{"compound": "hexagonal Ir2B3", "space_group": "P63/mmc", "method": "DFT (PBEsol)", "electronic DOS in a window of about ±0.4 eV centered on the Fermi energy [states/eV per atom]": 0.251}
{"compound": "monoclinic HfCr3", "space_group": "C2/m", "system": "Sc(Hf) (16-fold site), on 1 of 9 sublattice sites", "method": "DFT (PBEsol)", "electronic DOS in a window of about ±0.4 eV centered on the Fermi energy [states/eV per atom]": 0.832}
{"compound": "hexagonal Hf3Pt2Ag3", "space_group": "P-62m", "method": "AM05", "electronic DOS in a window of about ±0.4 eV centered on the Fermi energy [states/eV per atom]": 0.542}
{"compound": "monoclinic BaPtP2", "space_group": "P2/m", "system": "Cu(Pt), on 1 of 8 sublattice sites", "method": "DFT (PBEsol)", "electronic DOS in a window of about ±0.4 eV centered on the Fermi energy [states/eV per atom]": 0.177}
{"compound": "tetragonal Pt2Co2SiGe", "space_group": "P4mm", "system": "Ni(Co), 12.5% Ni doping", "method": "DFT (PBEsol)", "electronic DOS in a window of about ±0.4 eV centered on the Fermi energy [states/eV per atom]": 0.818, "net spin magnetic moment per cell [μ_B]": 0.000, "largest local spin magnetic moment μ_spin [μ_B]": 0.000}
{"compound": "monoclinic Ge6C", "space_group": "C2/m", "system": "As(Ge) (site 5 of 6), on 1 of 24 sublattice sites", "method": "r2SCAN meta-GGA", "electronic DOS in a window of about ±0.4 eV centered on the Fermi energy [states/eV per atom]": 0.095}
{"compound": "orthorhombic Pt2Cu5Ge", "space_group": "Pbam", "system": "Pd(Pt), on 1 of 8 sublattice sites", "method": "HSE06 hybrid DFT", "electronic DOS in a window of about ±0.4 eV centered on the Fermi energy [states/eV per atom]": 0.243}
{"compound": "Hf2AsP", "space_group": "P63/mmc", "system": "neutral As vacancy, 32-atom cell", "method": "HSE06 hybrid DFT", "electronic DOS in a window of about ±0.4 eV centered on the Fermi energy [states/eV per atom]": 0.271}